Computed values

compound, symmetry, functional, result
Ru3Os, P63/mmc, r²SCAN, "transport spin polarisation Pt (negative for minority spin) 0.00 %; ωp,min over all directions 6.60 eV; maximum plasma frequency over all directions 7.63 eV; resistivity × mean free path (ρλ) 6.5 10⁻¹⁶ Ω m²; resistivity × electron MFP, best axis 6.1 10⁻¹⁶ Ω m²; resistivity–mean free path product along the least favorable axis 7.6 10⁻¹⁶ Ω m²"
hexagonal Ni₃Nb₄, P6/mmm, r²SCAN, "transport spin polarisation Pt (negative for minority spin) 0.00 %; ωp,min over all directions 3.32 eV; maximum plasma frequency over all directions 6.02 eV; resistivity × mean free path (ρλ) 10.7 10⁻¹⁶ Ω m²; resistivity × electron MFP, best axis 6.6 10⁻¹⁶ Ω m²; resistivity–mean free path product along the least favorable axis 15.6 10⁻¹⁶ Ω m²"
D0a Ni₃Mo, -, r²SCAN, "transport spin polarisation Pt (negative for minority spin) 0.00 %; ωp,min over all directions 2.40 eV; maximum plasma frequency over all directions 5.69 eV; resistivity × mean free path (ρλ) 10.4 10⁻¹⁶ Ω m²; resistivity × electron MFP, best axis 4.8 10⁻¹⁶ Ω m²; resistivity–mean free path product along the least favorable axis 28.6 10⁻¹⁶ Ω m²"
monoclinic molybdenum ditelluride (MoTe₂), P2₁/m, r²SCAN, "transport spin polarisation Pt (negative for minority spin) 0.00 %; ωp,min over all directions 1.09 eV; maximum plasma frequency over all directions 1.57 eV; resistivity × mean free path (ρλ) 77.4 10⁻¹⁶ Ω m²; resistivity × electron MFP, best axis 66.9 10⁻¹⁶ Ω m²; resistivity–mean free path product along the least favorable axis 105.0 10⁻¹⁶ Ω m²"
hexagonal Hf₃SiC₂, P6₃/mmc, r²SCAN, "transport spin polarisation Pt (negative for minority spin) 0.00 %; ωp,min over all directions 4.70 eV; maximum plasma frequency over all directions 5.07 eV; resistivity × mean free path (ρλ) 15.4 10⁻¹⁶ Ω m²; resistivity × electron MFP, best axis 15.0 10⁻¹⁶ Ω m²; resistivity–mean free path product along the least favorable axis 16.5 10⁻¹⁶ Ω m²"
Ba2Ag2Sn, C2/c, r2SCAN+rVV10, "transport spin polarisation Pt (negative for minority spin) 0.00 %; √⟨v_F²⟩ 3.15 10⁵ m/s; ωp,min over all directions 0.70 eV; resistivity × mean free path (ρλ) 217.7 10⁻¹⁶ Ω m²; resistivity × electron MFP, best axis 144.0 10⁻¹⁶ Ω m²; resistivity–mean free path product along the least favorable axis 317.4 10⁻¹⁶ Ω m²"
Y4GeTe3, Cmmm, r²SCAN, "transport spin polarisation Pt (negative for minority spin) 0.00 %; ωp,min over all directions 3.29 eV; maximum plasma frequency over all directions 3.49 eV; resistivity × mean free path (ρλ) 25.8 10⁻¹⁶ Ω m²; resistivity × electron MFP, best axis 24.7 10⁻¹⁶ Ω m²; resistivity–mean free path product along the least favorable axis 26.4 10⁻¹⁶ Ω m²"
monoclinic Ga₃CuMg₃, C2/m, r²SCAN, "transport spin polarisation Pt (negative for minority spin) 0.00 %; ωp,min over all directions 4.75 eV; maximum plasma frequency over all directions 6.49 eV; resistivity × mean free path (ρλ) 14.3 10⁻¹⁶ Ω m²; resistivity × electron MFP, best axis 11.2 10⁻¹⁶ Ω m²; resistivity–mean free path product along the least favorable axis 18.0 10⁻¹⁶ Ω m²"
Ni6SbTe2, I4mm, r2SCAN+rVV10, "transport spin polarisation Pt (negative for minority spin) 0.00 %; √⟨v_F²⟩ 3.58 10⁵ m/s; ωp,min over all directions 1.75 eV; resistivity × mean free path (ρλ) 13.3 10⁻¹⁶ Ω m²; resistivity × electron MFP, best axis 9.7 10⁻¹⁶ Ω m²; resistivity–mean free path product along the least favorable axis 53.1 10⁻¹⁶ Ω m²"
Ge2SbTe4, C2/m, r2SCAN+rVV10, "transport spin polarisation Pt (negative for minority spin) 0.00 %; √⟨v_F²⟩ 5.28 10⁵ m/s; ωp,min over all directions 2.69 eV; resistivity × mean free path (ρλ) 31.0 10⁻¹⁶ Ω m²; resistivity × electron MFP, best axis 27.2 10⁻¹⁶ Ω m²; resistivity–mean free path product along the least favorable axis 36.2 10⁻¹⁶ Ω m²"
tetragonal IrHf₃, I4̄2m, r²SCAN, "transport spin polarisation Pt (negative for minority spin) -1 %; ωp,min over all directions 1.56 eV; maximum plasma frequency over all directions 2.18 eV; resistivity × mean free path (ρλ) 26.6 10⁻¹⁶ Ω m²; resistivity × electron MFP, best axis 18.7 10⁻¹⁶ Ω m²; resistivity–mean free path product along the least favorable axis 33.8 10⁻¹⁶ Ω m²"
Zr3B4, Immm, r²SCAN, "transport spin polarisation Pt (negative for minority spin) 3 %; ωp,min over all directions 3.20 eV; maximum plasma frequency over all directions 5.47 eV; resistivity × mean free path (ρλ) 13.8 10⁻¹⁶ Ω m²; resistivity × electron MFP, best axis 8.7 10⁻¹⁶ Ω m²; resistivity–mean free path product along the least favorable axis 25.1 10⁻¹⁶ Ω m²"